Simulation summary

formula  space group  functional  result
BaFeP2O7  P21/c  r2SCAN+U  mean Bader charge (Ba) 1.70 e; mean Bader charge (Fe) 1.53 e; mean Bader charge (P) 3.87 e; mean Bader charge (O) -1.57 e
skutterudite Co4LaSb12  -  r²SCAN  mean Bader charge (La) 1.46 e; mean Bader charge (Co) -0.19 e; mean Bader charge (Sb) -0.06 e
tetragonal CuNb3Ru4  #139  r²SCAN  mean Bader charge (Nb) 1.26 e; mean Bader charge (Ru) -0.93 e; mean Bader charge (Cu) -0.06 e
tetragonal Fe3Rh  #123  r²SCAN  mean Bader charge (Fe) 0.28 e; mean Bader charge (Rh) -0.83 e
orthorhombic Cl2O6Sr  #43  r²SCAN  mean Bader charge (Sr) 1.74 e; mean Bader charge (Cl) 2.24 e; mean Bader charge (O) -1.04 e
monoclinic AgCa2Pd2  #15  r²SCAN  mean Bader charge (Ca) 1.36 e; mean Bader charge (Pd) -1.04 e; mean Bader charge (Ag) -0.64 e
monoclinic Br4Cl2Rb2Ta  #12  r2SCAN+rVV10  mean Bader charge (Rb) 0.87 e; mean Bader charge (Ta) 2.14 e; mean Bader charge (Br) -0.65 e; mean Bader charge (Cl) -0.64 e
cubic CoCuSc2  #225  r²SCAN  mean Bader charge (Sc) 1.46 e; mean Bader charge (Co) -1.50 e; mean Bader charge (Cu) -1.42 e
tetragonal GeLaOZn  #129  r²SCAN  mean Bader charge (La) 1.98 e; mean Bader charge (Zn) 0.16 e; mean Bader charge (Ge) -0.79 e; mean Bader charge (O) -1.35 e
Mg2IrZn  Pmmn  r²SCAN  mean Bader charge (Mg) 1.56 e; mean Bader charge (Ir) -2.79 e; mean Bader charge (Zn) -0.33 e
rhombohedral Ba2O8SrV2  #166  r²SCAN  mean Bader charge (Ba) 1.62 e; mean Bader charge (Sr) 1.70 e; mean Bader charge (V) 2.23 e; mean Bader charge (O) -1.18 e
tetragonal CoNi2Pt  #139  r²SCAN  mean Bader charge (Co) 0.42 e; mean Bader charge (Ni) 0.17 e; mean Bader charge (Pt) -0.76 e
Zn3V2O8  Cmce  r²SCAN  mean Bader charge (Zn) 1.43 e; mean Bader charge (V) 2.27 e; mean Bader charge (O) -1.10 e
rhombohedral Hf3Nb8Zr  #160  r²SCAN  mean Bader charge (Hf) 1.06 e; mean Bader charge (Zr) 1.15 e; mean Bader charge (Nb) -0.54 e
monoclinic Cd2MnO6Pb  #14  r2SCAN+U  mean Bader charge (Pb) 2.13 e; mean Bader charge (Cd) 1.34 e; mean Bader charge (Mn) 2.03 e; mean Bader charge (O) -1.14 e
In10IrS10  Pbam  r2SCAN+rVV10  mean Bader charge (In) 1.09 e; mean Bader charge (Ir) -1.22 e; mean Bader charge (S) -0.97 e